Simulation summary

DFT-r2SCAN gives AlAu3V12 (Pmmm) a vanadium 3d occupation number per atom of 4.0, a V 3d-band center vs. EF (occupied states) of -1.47 eV, a gold 5d occupation number per atom of 9.4, an Au 5d-band center vs. EF (occupied states) of -5.94 eV, an aluminum 3p occupation number per atom of 2.7 and an Al 3p-band center vs. EF (occupied states) of -2.75 eV.

r2SCAN+rVV10 gives SrP4 (P2_1/c) a G of 20.0 GPa, a Young's modulus of 52.7 GPa, a Poisson's ratio ν of 0.32, a volumetric mass density of 2.80 g/cm³, a K of 47.3 GPa and an elastic anisotropy index Aᵁ of 1.1.

DFT-r2SCAN gives Cu2Y2GeSi (P-6m2) a volume-normalised absorption cross-section of a small spherical particle in water over 400–700 nm of 22 μm²/μm³ and a volume-normalised absorption cross-section of a small spherical particle in water over 700–1350 nm of 4.1 μm²/μm³.

DFT-r2SCAN gives La5Ge2C2 (Pbam) an Im ε_inter at ħω = 3 eV of 11 and an Im ε_inter at ħω = 5 eV of 7.6.

DFT-HSE06 predicts that LaSr2F8 (Immm) has a calculated E_gap of 2.5 eV.

DFT-r2SCAN gives ZnMn7N2 (P4/mmm) a magnetic moment per atom of 1.2 μB per atom.

DFT-r2SCAN predicts that ZnIrW (P4/nmm) has a perceptual lightness L* of 80, a CIELAB red-green coordinate a* of -3, a CIELAB b* of 0.00 and a metric chroma C*ab of 3.

DFT-r2SCAN gives Rh3TaZr2 (Immm) a ⟨ε2^inter⟩ (800–2500 nm) of 31.

r2SCAN+U shifted to the HSE06 gap predicts that SrMoSiO5 (C2/c) has a c-axis refractive index at 589 nm of 0.68, a refractive index for 589 nm light polarised parallel to the b-axis of 1.95 and an index of refraction for 589 nm light polarized perpendicular to the bc-plane of 1.95.

DFT-r2SCAN gives Cr3Na3SiS8 (R-3m) a chromium 3d occupation number per atom of 4.7, a centroid of the occupied Cr 3d PDOS (E_VBM = 0) of -1.88 eV, a silicon 3p occupation number per atom of 2.2, a sulfur 3p occupation number per atom of 4.8 and a centroid of the occupied S 3p PDOS (E_VBM = 0) of -2.59 eV.

r2SCAN+rVV10 gives BaAg2SiTe2Se2 (C2) a B/G of 2.31, a longitudinal sound velocity of 2.99 km s⁻¹, a transverse wave speed cT of 1.57 km s⁻¹, an average speed of sound of 1.75 km s⁻¹, a characteristic Debye temperature Θ of 171 K and a minimum lattice contribution to the thermal conductivity of 0.37 W/m-K.

r2SCAN+U predicts that LaVO3 (Imma) has a distance between the nearest vanadium and oxygen atoms of 1.98 Å and a distance between the nearest lanthanum and oxygen atoms of 2.36 Å.